At the r²SCAN level, orthorhombic Rb<sub>3</sub>Na<sub>2</sub>H<sub>5</sub> (rubidium sodium hydride) [Immm, No. 71] shows a B<sub>0</sub> of 16 GPa. At the r²SCAN level, rhombohedral Ba<sub>2</sub>MnTiO<sub>6</sub> (barium manganese titanium oxide) [R3m, No. 160] shows a B<sub>0</sub> of 131 GPa. At the r²SCAN level, hexagonal intermetallic Th<sub>4</sub>U<sub>3</sub>Tc<sub>3</sub> [P6<sub>3</sub>mc, No. 186] shows a B<sub>0</sub> of 78 GPa. According to r2SCAN+U, Fe2Sc3Al3O12 [Ia-3d] has a B<sub>0</sub> of 186 GPa. At the r²SCAN level, NaIn2AlF6 [Fm-3m] shows a B<sub>0</sub> of 52 GPa. At the r²SCAN level, cubic Zr<sub>2</sub>Ir<sub>6</sub>B (zirconium iridium boride) [Fm-3m, No. 225] shows a B<sub>0</sub> of 292 GPa. According to GGA-PBE, tetragonal Ti<sub>3</sub>O<sub>4</sub> (titanium oxide) [I4/mmm, No. 139] has a B<sub>0</sub> of 215 GPa. At the GGA-PBE level, monoclinic intermetallic TmAu<sub>3</sub> [C2/m, No. 12] shows a B<sub>0</sub> of 111 GPa. At the r²SCAN level, tetragonal YCoP (yttrium cobalt phosphide) [I4<sub>1</sub>md, No. 109] (spin polarization neglected) shows a B<sub>0</sub> of 141 GPa. At the r²SCAN level, EuCr2B6 [Immm] shows a B<sub>0</sub> of 211 GPa. According to r²SCAN, hexagonal intermetallic Tc<sub>2</sub>FeBe<sub>3</sub> [P6<sub>3</sub>/mmc, No. 194] (spin polarization neglected) has a B<sub>0</sub> of 244 GPa. At the r2SCAN+rVV10 level, trigonal Ni<sub>2</sub>MnO<sub>6</sub> (nickel manganese oxide) [P-31m, No. 162] shows a B<sub>0</sub> of 81 GPa. At the r²SCAN level, monoclinic Na<sub>2</sub>OsIr<sub>3</sub>B<sub>4</sub> (sodium osmium iridium boride) [C2, No. 5] (spin polarization neglected) shows a B<sub>0</sub> of 168 GPa. At the r²SCAN level, trigonal KGaMo<sub>2</sub>O<sub>8</sub> (potassium gallium molybdenum oxide) [P-3, No. 147] shows a B<sub>0</sub> of 18 GPa. At the r2SCAN+rVV10 level, AcOI2 [C2/m] shows a B<sub>0</sub> of 23 GPa. At the r2SCAN+rVV10 level, Cs2PdF4 [P42/mnm] shows a B<sub>0</sub> of 20 GPa.